{"compound": "Ba8In2Ge", "space_group": "C2/m", "method": "DFT (r2SCAN)", "number of electrons in occupied 4s states per Ge atom": 1.8, "centre of gravity of the occupied Ge 4s states with respect to the Fermi energy [eV]": -7.50, "number of electrons in occupied 4p states per Ge atom": 4.2, "centre of gravity of the occupied Ge 4p states with respect to the Fermi energy [eV]": -1.32}
{"compound": "Li8CoN3", "space_group": "C2/m", "method": "r²SCAN shifted to the HSE06 gap", "computed blueshift of the absorption onset from the bandgap [eV]": 0.01, "energy at which direct absorption first reaches 10 per micrometre [eV]": 2.11, "direct contribution to the absorption coefficient at 589 nm [per μm]": 9.8, "ideal solar cell efficiency for a 0.5 μm thick absorber with direct absorption only [%]": 31.7}
{"compound": "Fe6CoPd", "space_group": "R-3m", "method": "DFT (r2SCAN)", "mean Bader charge on iron atoms [e]": 0.19, "mean Bader charge on cobalt atoms [e]": -0.26, "mean Bader charge on palladium atoms [e]": -0.87}
{"compound": "HfCu2Au2", "space_group": "R-3m", "method": "DFT (r2SCAN)", "real part of the dielectric constant at a wavelength of 633 nm": 1.1, "absorptive part ε_2 of the complex permittivity for 633 nm light": 15}
{"compound": "La2PtZn3Al4", "space_group": "P-4m2", "method": "DFT (r2SCAN)", "ε_2^inter(0.5 eV)": 64, "ε_2^inter(0.75 eV)": 32, "ε_2^inter(1 eV)": 25, "ε_2^inter(1.25 eV)": 21, "ε_2^inter(1.5 eV)": 25, "ε_2^inter(2 eV)": 23}
{"compound": "Li4Fe3TeO12", "space_group": "P2", "method": "r²SCAN+U shifted to the HSE06 gap", "refractive index n (λ → ∞)": 2.72, "electronic contribution to the dielectric constant": 7.38, "RI at 589 nm": 3.20, "birefringence Δn at long wavelengths": 0.369, "optical birefringence at 589 nm": 0.552, "energy at which direct absorption first reaches 1 per micrometre [eV]": 1.64}
{"compound": "SnSbTe2", "space_group": "P4/mmm", "method": "r²SCAN+rVV10", "C11 [GPa]": 71.3, "C12 [GPa]": 67.6, "C13 [GPa]": 14.3, "C33 [GPa]": 123, "C44 [GPa]": 0.3, "C66 [GPa]": 48.2}
{"compound": "β-Ba3Y(BO3)3", "method": "r²SCAN shifted to the HSE06 gap", "refractive index n (λ → ∞)": 1.75, "electronic contribution to the dielectric constant": 3.08, "RI at 589 nm": 1.77, "birefringence Δn at long wavelengths": 0.008, "optical birefringence at 589 nm": 0.008, "V-number": 57}
{"compound": "C8H7Co2O6P", "space_group": "Cc", "method": "r²SCAN+rVV10", "EFG tensor eigenvalue V_zz for P [×10²¹ V/m²]": -2.63, "P quadrupolar asymmetry parameter η_Q": 0.72}
{"compound": "Cs2NaPmCl6", "space_group": "Fm-3m", "method": "r²SCAN+rVV10", "E_form [eV atom⁻¹]": -2.51}
{"compound": "Ba3Al2SnGe", "space_group": "Imm2", "method": "DFT (r2SCAN)", "G [GPa]": 22.3, "Young's modulus (Y) [GPa]": 55.1, "Poisson's ratio": 0.23, "calculated density [g/cm3]": 4.57, "inverse volume compressibility [GPa]": 34.4, "elastic anisotropy index Aᵁ": 0.43}
{"compound": "C14H4N2O8Pb2", "space_group": "C2/c", "method": "r²SCAN+rVV10", "m*_h,b [m_0]": 1.9, "m_h* (∥ a) [m_0]": 3.2, "m_h* (⊥ ab plane) [m_0]": 7.8}